| formula | symmetry | case | functional | remark | result |
|---|---|---|---|---|---|
| Sc4AgZn2Al | R-3m | - | r2SCAN meta-GGA | - | density of states within about 0.2 eV of the Fermi level 0.653 states/eV per atom |
| VSn2 | P6_422 | - | DFT-LDA | - | density of states within about 0.2 eV of the Fermi level 0.867 states/eV per atom; spin polarisation near the Fermi level 11.20 %; largest spin moment on one atom 0.209 μB |
| MoPt4 (110) surface | I4/mmm | t_film = 5.8 Å | v2-sregTM | - | density of states within about 0.2 eV of the Fermi level 1.342 states/eV per atom |
| CaAu2AgAl2 (11-20) surface | P-3m1 | t_film = 8.9 Å | r2SCAN meta-GGA | - | density of states within about 0.2 eV of the Fermi level 0.406 states/eV per atom |
| LaY5As6 (010) surface | C2/m | t_film = 18.5 Å | HSE06 hybrid DFT | - | density of states within about 0.2 eV of the Fermi level 0.131 states/eV per atom |
| Ir2Pt (0001) surface | P-3m1 | t_film = 20.0 Å | r2SCAN meta-GGA | - | density of states within about 0.2 eV of the Fermi level 1.247 states/eV per atom |
| CuAl2Se4 (101) surface | I-42m | t_film = 9.5 Å | DFT-LDA | - | density of states within about 0.2 eV of the Fermi level 0.771 states/eV per atom |
| TiTa2Ru5Al2 (101) surface | P4/mmm | t_film = 12.1 Å | rev-vdW-DF2 | - | density of states within about 0.2 eV of the Fermi level 0.552 states/eV per atom |
| La2Ag2O5 (100) surface | C2/m | t_film = 6.1 Å | AM05 | - | density of states within about 0.2 eV of the Fermi level 0.331 states/eV per atom |
| Sr2CaIr (010) surface | Pnma | t_film = 4.8 Å | r2SCAN meta-GGA | doubtful | density of states within about 0.2 eV of the Fermi level 0.510 states/eV per atom |
| Hf2NbGa | - | (110) slab, roughly 7 Å in thickness, outermost Ga sites occupied by In | v2-sregTM | - | density of states within about 0.2 eV of the Fermi level 0.977 states/eV per atom |
| Zr4ZnGa (101) surface | P4/mcc | t_film = 6.1 Å | GGA-PBEsol | - | density of states within about 0.2 eV of the Fermi level 1.168 states/eV per atom |
| Sc3Ru2Ir | - | (10-10) slab, parent-cubic {211} orientation, thickness of about 8 Å, with replacement of the outermost iridium by rhodium | r2SCAN meta-GGA | - | density of states within about 0.2 eV of the Fermi level 0.532 states/eV per atom |
| TaRuSi | Pnma | (010) surface, 3.8 Å film | HSE06 hybrid DFT | - | density of states within about 0.2 eV of the Fermi level 0.412 states/eV per atom |
| Ir4CoAl5 (110) surface | P4/mmm | t_film = 8.4 Å | GGA-PBEsol | - | density of states within about 0.2 eV of the Fermi level 0.496 states/eV per atom; spin polarisation near the Fermi level -6.35 % |
| PdPtGe (100) surface | I-4m2 | t_film = 4.0 Å | r2SCAN+SOC | doubtful | density of states within about 0.2 eV of the Fermi level 0.472 states/eV per atom |
| Ti3C2N (010) surface | Immm | t_film = 10.6 Å | r2SCAN meta-GGA | - | density of states within about 0.2 eV of the Fermi level 0.196 states/eV per atom |
| Sr2Ni3 | Immm | (100) surface, 6.3 Å film | BLYP | - | density of states within about 0.2 eV of the Fermi level 1.283 states/eV per atom |
| CaYRhGa (010) surface | Amm2 | t_film = 6.0 Å | BEEF-vdW | - | density of states within about 0.2 eV of the Fermi level 0.918 states/eV per atom |
| BaMg2Sn2 (100) surface | P4/nmm | t_film = 4.9 Å | GGA-PBEsol | doubtful | density of states within about 0.2 eV of the Fermi level 0.383 states/eV per atom |
| HfZrMo | - | (100) film, about 8 Å thick | r2SCAN meta-GGA | - | density of states within about 0.2 eV of the Fermi level 1.251 states/eV per atom |
| PdZrAs2 (100) surface | P4/nmm | t_film = 9.7 Å | r2SCAN+D3(BJ) | - | density of states within about 0.2 eV of the Fermi level 0.524 states/eV per atom |
| Ir2Rh3 (010) surface | P2_1/m | t_film = 5.7 Å | r2SCAN meta-GGA | doubtful | density of states within about 0.2 eV of the Fermi level 1.440 states/eV per atom |
| KAgF5 | - | (100) slab, film thickness ~13 Å, plane indexed on the ordered lattice, Br replacing the outermost F atoms | HISS | - | density of states within about 0.2 eV of the Fermi level 0.129 states/eV per atom |
| IrCoCuAl | F-43m | (110) surface, 6.2 Å film | optPBE-vdW | - | density of states within about 0.2 eV of the Fermi level 1.089 states/eV per atom; spin polarisation near the Fermi level -60.11 %; largest spin moment on one atom 1.415 μB |
| NbAu (110) surface | P4/mmm | t_film = 12.0 Å | rev-vdW-DF2 | - | density of states within about 0.2 eV of the Fermi level 0.992 states/eV per atom |
| Mn2Al | I4/mmm | (101) surface, 10.5 Å film | DFT-LDA | doubtful | density of states within about 0.2 eV of the Fermi level 1.244 states/eV per atom |
| LaYIrGa (010) surface | Amm2 | t_film = 10.4 Å | r2SCAN meta-GGA | - | density of states within about 0.2 eV of the Fermi level 0.796 states/eV per atom |
| BaIr | P6_3/mmc | - | HSE06 hybrid DFT | - | density of states within about 0.2 eV of the Fermi level 0.364 states/eV per atom; mean Fermi velocity 7.783 10⁵ m/s |
| Mg3Y4Bi (11-20) surface | R-3m | t_film = 8.0 Å | HSE06 hybrid DFT | - | density of states within about 0.2 eV of the Fermi level 0.728 states/eV per atom |
| RaCrS2 | - | (001) slab, film thickness ~9 Å, plane indexed on the ordered lattice, Te replacing the outermost S atoms | r2SCAN meta-GGA | - | density of states within about 0.2 eV of the Fermi level 0.156 states/eV per atom; spin polarisation near the Fermi level 100 %; largest spin moment on one atom 3.545 μB |
| CrTi2ZrN4 | R3m | (11-20) surface, 7.6 Å film | r2SCAN meta-GGA | - | density of states within about 0.2 eV of the Fermi level 0.282 states/eV per atom; spin polarisation near the Fermi level 2.17 %; largest spin moment on one atom 3.196 μB |